Computed values

At the r2SCAN+D3(BJ)-ATM level, Y6PAs5 (C2/m) shows a density of states N(E) averaged over approximately EF ± 0.4 eV of 0.079 states/eV per atom. According to DFT (LDA), Ta3V8Au (P3m1, #156) has a density of states N(E) averaged over approximately EF ± 0.4 eV of 1.056 states/eV per atom. At the DFT (LDA) level, SrAuZnSi2 (I-4m2, #119) shows a density of states N(E) averaged over approximately EF ± 0.4 eV of 0.236 states/eV per atom. At the hybrid DFT (HSE06) level, Mg substituting for Al in Nb2AlC MAX phase (P63/mmc) (12.5% Mg) shows a density of states N(E) averaged over approximately EF ± 0.4 eV of 0.303 states/eV per atom.